First-principles data

Task: estimate the r2SCAN result for HfZr2N [Immm].
Answer: density of states at the Fermi energy including spin-orbit interaction 0.45 per eV per atom and E_coh with spin-orbit coupling 6.51 eV atom⁻¹

Task: estimate the r2SCAN result for Sc4Au5Al [P4/mmm].
Answer: density of states at the Fermi energy including spin-orbit interaction 0.55 per eV per atom

Task: estimate the r2SCAN result for Ba2Au15In2 [R-3m].
Answer: density of states at the Fermi energy including spin-orbit interaction 0.41 per eV per atom

Q: What does r2SCAN give for Rh3Pt2Ga3 [Immm, orthorhombic]?
A: The density of states at the Fermi energy including spin-orbit interaction is 0.61 per eV per atom.

Q: What does r2SCAN+rVV10 give for Rb4PuO4 [C2/m, monoclinic]?
A: The density of states at the Fermi energy including spin-orbit interaction is 0.10 per eV per atom.

Task: estimate the r2SCAN result for face-centered cubic hafnium.
Answer: density of states at the Fermi energy including spin-orbit interaction 1.35 per eV per atom and E_coh with spin-orbit coupling 5.94 eV atom⁻¹
In the lab, Hf (P63/mmc) shows a cohesive energy of 6.35 eV per atom (sublimation energy).

Q: What does r2SCAN+rVV10 give for Y4Bi2SbAs [P2/m]?
A: The density of states at the Fermi energy including spin-orbit interaction is 0.14 per eV per atom.

Task: estimate the r2SCAN result for PuRuAsH2 [Cmcm, orthorhombic].
Answer: density of states at the Fermi energy including spin-orbit interaction 0.55 per eV per atom

Task: estimate the r2SCAN result for Co2TaAl [P4/mmm, tetragonal].
Answer: density of states at the Fermi energy including spin-orbit interaction 0.37 per eV per atom and E_coh with spin-orbit coupling 5.46 eV atom⁻¹

Task: estimate the r2SCAN result for TiRh2Ir [P4/mmm, tetragonal].
Answer: density of states at the Fermi energy including spin-orbit interaction 0.72 per eV per atom and E_coh with spin-orbit coupling 6.10 eV atom⁻¹

Q: What does r2SCAN give for Sr2Rh4AgSn3 [P-4m2, tetragonal]?
A: The density of states at the Fermi energy including spin-orbit interaction is 0.40 per eV per atom.

Task: estimate the r2SCAN result for La4AuGa12 [Im-3m, cubic].
Answer: density of states at the Fermi energy including spin-orbit interaction 0.33 per eV per atom

Q: What does r2SCAN give for Fe5RhIr2 [I4/mmm, tetragonal]?
A: The density of states at the Fermi energy including spin-orbit interaction is 0.32 per eV per atom and the E_coh with spin-orbit coupling is 5.32 eV atom⁻¹.

Task: estimate the r2SCAN+U result for Mg2MnIrO6 [R3].
Answer: density of states at the Fermi energy including spin-orbit interaction 0.23 per eV per atom

Task: estimate the r2SCAN result for YPt3Ge [P4mm].
Answer: density of states at the Fermi energy including spin-orbit interaction 0.43 per eV per atom

Task: estimate the r2SCAN result for YAuIn5 [P4/mmm, tetragonal].
Answer: density of states at the Fermi energy including spin-orbit interaction 0.36 per eV per atom